Simulation summary

Task: estimate the HSE06-D3(BJ)//r2SCAN+rVV10 result for the reaction Cl* + aniline → NHPh* + HCl on β-Si₃N₄(0001) terminated with 6.0 Cl/nm² and 6.0 NH/nm² (1.50 nm² of surface per supercell) (remark: r2SCAN+rVV10 missed its lab check on barriers).
Answer: ΔE‡ (from the adsorbed state) 1.78 eV and ETS − E(separated reactants) 1.31 eV

Task: estimate the ωB97M-V//r2SCAN+rVV10 result for the reaction C6H5FN* + H* → FC6H4NH2 at a full inhibitor layer of FC6H4NH2 (bound by FC6H4NH2 + OH* → C6H5NF* + H2O; 3.6 per nm²) on amorphous Al2O3 with 7.2 OH per nm² (1.11 nm² cell) (remark: r2SCAN+rVV10 missed its lab check on layers' densities and losses; one patch of a glass that a learned potential made; the slab has a lower form).
Answer: energy barrier to reaction 0.84 eV, reaction energy ΔE, products in the adsorbed state 0.08 eV, ΔE_rxn (separated products) 1.40 eV and product desorption energy 1.32 eV

Q: What does HSE06-D3(BJ)//r2SCAN+rVV10 with a ωB97M-V cluster correction give for the etch step (*Si)3Si(CH3) + H2O(g) + H2O(g) → (*Si)2Si(CH3)(OH) + *SiH + H2O(g) (H2O breaking the Si-Si back bond, with a second H2O as the proton's relay) on slab of Si(111) in which every first-layer atom is bonded to one CH₃ (simulation box with 1.15 nm² in-plane area) (remark: r2SCAN+rVV10 missed its lab check on barriers; a higher saddle may lie on the way; the saddle covers only a later part of the step)?
A: The intrinsic activation barrier (referenced to the adsorbed reactants) is 3.65 eV and the relative TS energy (separated reactants = 0) is 3.21 eV.

Q: What does HSE06-D3(BJ)//r2SCAN+rVV10 give for the etch step (*O)2SnF2 + HF(g) + H2O(g) → (*O)SnF3···*OH + H2O(g) (HF adding across the Sn-O back bond, with H2O as the proton's relay; once the site has reacted with 1 HF; Sn in place of the reacting Si atom; the site also has a dative bond to *OH) on low-cristobalite SiO₂(101) carrying 4.9 single silanol (≡Si–OH) sites per nm² (simulation box with 1.63 nm² in-plane area) (remark: r2SCAN+rVV10 missed its lab check on barriers; a barrierless path may exist; a higher saddle may lie on the way; the saddle covers only a later part of the step)?
A: The ΔE‡ relative to the initial state of the path is 0.47 eV, the relative TS energy (separated reactants = 0) is -1.12 eV and the overall activation barrier including desorption (largest uphill energy difference from any state to a later one) is 0.88 eV.